DFT results

## ZrO2/Ir3Ta interface
DFT (r2SCAN) results
remark: a learned potential made the glass
work function of the metal surface exposed by separating the interface: 4.60 eV
work of separation W_sep without relaxation: 2.77 J/m²

## ZrO2/Ti3Ru interface
DFT (r2SCAN) results
remark: a learned potential made the glass
work function of the metal surface exposed by separating the interface: 3.55 eV
work of separation W_sep without relaxation: 4.15 J/m²

## Mo3Ag on amorphous HfO2
DFT (r2SCAN) results
remark: a learned potential made the glass
work function of the metal surface exposed by separating the interface: 3.99 eV
work of separation W_sep without relaxation: 1.40 J/m²

## ZrO2/PbSn interface
DFT (r2SCAN) results
remark: a learned potential made the glass
work function of the metal surface exposed by separating the interface: 4.04 eV
work of separation W_sep without relaxation: 0.321 J/m²